DFT results

We ran r2SCAN on Ag3Sn2Ge3P6 in I-43m and found that its silver 4d occupation number per atom is 9.8, its band center ε_4d − E_VBM of occupied Ag states is -4.99 eV, its tin 5s occupation number per atom is 1.6, its band center ε_5s − E_VBM of occupied Sn states is -6.98 eV, its tin 5p occupation number per atom is 2.3 and its band center ε_5p − E_VBM of occupied Sn states is -4.10 eV.